With DFT (PBE), we obtain for Zn2TeSe (space group No. 115) a density of 5.286 g/cm³, a mean distance to the nearest neighbour of 2.552 Å, a mean distance from Se to its 4 nearest neighbours of 2.522 Å and a mean distance from Te to its 4 nearest neighbours of 2.645 Å. With DFT (r2SCAN), we obtain for Tl2RbCsCl6 (space group No. 216) a density of 4.046 g/cm³, a mean distance to the nearest neighbour of 2.907 Å, a lattice constant a of 11.13 Å, a mean distance from Cs to its 12 nearest neighbours of 3.939 Å and a mean distance from Rb to its 12 nearest neighbours of 3.939 Å. Calculations on Ga4S3Te3 (space group Cm) with PBE+D3(BJ) yield a density of 5.525 g/cm³, a mean distance to the nearest neighbour of 2.547 Å, a lattice constant a of 15.43 Å, a lattice constant b of 3.753 Å, a lattice constant c of 7.924 Å and a β of the conventional cell of 96.71 °. With DFT (PBE), we obtain for Na2Pt4Se3S3 (space group Cm) a density of 7.113 g/cm³, a mean distance to the nearest neighbour of 2.505 Å, a lattice constant a of 12.43 Å, a lattice constant b of 7.314 Å, a lattice constant c of 7.182 Å and a β of the conventional cell of 124.0 °. Calculations on Sc6GaInN8 (space group No. 42) with DFT (PBE) yield a density of 4.353 g/cm³, a mean distance to the nearest neighbour of 2.102 Å, a lattice constant a of 7.386 Å, a lattice constant b of 9.111 Å, a lattice constant c of 12.84 Å and a mean distance from Ga to its 5 nearest neighbours of 2.127 Å. With DFT (r2SCAN), we obtain for GaAlIn4Sb6 (space group No. 6) a density of 5.376 g/cm³, a mean distance to the nearest neighbour of 2.741 Å, a lattice constant a of 7.868 Å, a lattice constant b of 4.542 Å, a lattice constant c of 11.12 Å and a β of the conventional cell of 90.06 °. With DFT (PBEsol), we obtain for CdMg3O4 (space group Amm2) a density of 3.831 g/cm³, a mean distance to the nearest neighbour of 1.990 Å, a lattice constant a of 3.326 Å, a lattice constant b of 7.904 Å, a lattice constant c of 8.222 Å and a mean distance from Mg to its 4 nearest neighbours of 1.991 Å. With DFT (PBEsol), we obtain for Pt2Pd2Al3Zn (space group Fmm2) a density of 11.01 g/cm³, a mean distance to the nearest neighbour of 2.617 Å, a lattice constant a of 6.006 Å, a lattice constant b of 6.122 Å, a lattice constant c of 12.29 Å and a mean distance from Zn to its 12 nearest neighbours of 2.776 Å. Calculations on Sn2AuCu2Mn3 (space group No. 6) with DFT (PBE) yield a density of 9.527 g/cm³, a mean distance to the nearest neighbour of 2.692 Å, a lattice constant a of 5.668 Å, a lattice constant b of 4.440 Å, a lattice constant c of 5.730 Å and a β of the conventional cell of 118.6 °. Calculations on PdTeSe (space group No. 198) with DFT (r2SCAN) yield a density of 7.675 g/cm³, a mean distance to the nearest neighbour of 2.632 Å, a lattice constant a of 6.470 Å, a mean distance from Te to its 4 nearest neighbours of 2.697 Å and a mean distance from Se to its 4 nearest neighbours of 2.660 Å. Calculations on B3PN2 (space group Cmc21) with DFT (PBE) yield a density of 3.266 g/cm³, a mean distance to the nearest neighbour of 1.661 Å, a lattice constant a of 8.408 Å, a lattice constant b of 4.812 Å, a lattice constant c of 4.596 Å and a mean distance from N to its 4 nearest neighbours of 1.631 Å. Calculations on SnSi2S3O3 (space group No. 1) with DFT (PBEsol) yield a density of 3.127 g/cm³, a mean distance to the nearest neighbour of 1.831 Å, a lattice constant a of 5.415 Å, a lattice constant b of 5.703 Å, a lattice constant c of 6.188 Å and a mean distance from O to its nearest neighbour of 1.626 Å. With DFT (r2SCAN), we obtain for GaAlNb6 (space group No. 200) a density of 7.869 g/cm³, a mean distance to the nearest neighbour of 2.631 Å, a lattice constant a of 5.168 Å, a mean distance from Al to its 12 nearest neighbours of 2.881 Å and a mean distance from Ga to its 12 nearest neighbours of 2.898 Å. Calculations on Si5GeC2Sn2 (space group No. 44) with DFT (PBEsol) yield a density of 4.321 g/cm³, a mean distance to the nearest neighbour of 2.188 Å, a lattice constant a of 3.587 Å, a lattice constant b of 3.688 Å, a lattice constant c of 27.57 Å and a mean distance from Ge to its 4 nearest neighbours of 2.222 Å. With DFT (r2SCAN), we obtain for Pd2AgLi3H4 (space group No. 38) a density of 5.592 g/cm³, a mean distance to the nearest neighbour of 1.809 Å, a lattice constant b of 4.425 Å, a lattice constant c of 10.53 Å, a mean distance from Li to its nearest neighbour of 2.038 Å and a mean distance from Ag to its nearest neighbour of 1.873 Å. With DFT (PBEsol), we obtain for cubic potassium hexafluorochromate(IV) a density of 2.989 g/cm³, a mean distance to the nearest neighbour of 2.064 Å, a lattice constant a of 8.157 Å and a mean distance from K to its 12 nearest neighbours of 2.892 Å. Measurements on it find a = 8.104 Å (cubic). Calculations on SiGe4C7 (space group No. 8) with DFT (r2SCAN) yield a density of 4.668 g/cm³, a mean distance to the nearest neighbour of 1.745 Å, a lattice constant a of 13.26 Å, a lattice constant b of 2.858 Å, a lattice constant c of 7.697 Å and a β of the conventional cell of 100.9 °. Calculations on Al6P2As3Sb (space group Cm) with DFT (r2SCAN) yield a density of 3.429 g/cm³, a mean distance to the nearest neighbour of 2.424 Å, a lattice constant a of 17.50 Å, a lattice constant b of 4.024 Å, a lattice constant c of 8.062 Å and a β of the conventional cell of 103.3 °. With DFT (PBEsol), we obtain for NiCoMg4 (space group No. 21) a density of 3.581 g/cm³, a mean distance to the nearest neighbour of 2.614 Å, a lattice constant a of 5.119 Å, a lattice constant b of 8.892 Å, a lattice constant c of 13.13 Å and a mean distance from Ni to its 10 nearest neighbours of 2.629 Å. With DFT (PBEsol), we obtain for Ga2B4N3P3 (space group No. 8) a density of 3.294 g/cm³, a mean distance to the nearest neighbour of 1.649 Å, a lattice constant a of 14.51 Å, a lattice constant b of 2.895 Å, a lattice constant c of 9.121 Å and a β of the conventional cell of 123.3 °. With DFT (PBE), we obtain for Cs4I3Br (space group No. 229) a density of 4.203 g/cm³, a mean distance to the nearest neighbour of 3.993 Å, a lattice constant a of 9.221 Å, a mean distance from Br to its 8 nearest neighbours of 3.993 Å and a mean distance from I to its 8 nearest neighbours of 3.993 Å. Calculations on TiCr3Fe4S8 (space group P-3m1) with DFT (PBE) (remark: not the ground state; doubtful) yield a density of 4.836 g/cm³, a mean distance to the nearest neighbour of 2.432 Å, a lattice constant a of 6.778 Å, a lattice constant c of 5.900 Å, a mean distance from Ti to its 6 nearest neighbours of 2.466 Å and a mean distance from Cr to its 6 nearest neighbours of 2.423 Å. With DFT (PBEsol), we obtain for Cd3Mg3SeTe5 (space group No. 8) a density of 4.779 g/cm³, a mean distance to the nearest neighbour of 2.733 Å, a lattice constant a of 23.46 Å, a lattice constant b of 4.528 Å, a lattice constant c of 7.373 Å and a β of the conventional cell of 90.06 °. Calculations on ilmenite cadmium titanium oxide (space group No. 148) with DFT (PBEsol) yield a density of 5.873 g/cm³, a mean distance to the nearest neighbour of 1.950 Å, a lattice constant a of 5.242 Å, a lattice constant c of 14.85 Å and a mean distance from Ti to its 6 nearest neighbours of 1.981 Å. When it is measured, the density is 5.8 g/cm³ (ilmenite) and a = 5.234, c = 14.822 Å (ilmenite, powder).